- SrCaPt3Zn in R3m: hybrid DFT (HSE06) bulk modulus 108 GPa
- Sr2ThS4 in Cmmm: SevenNet-l3i5 (machine-learned potential) bulk modulus 35 GPa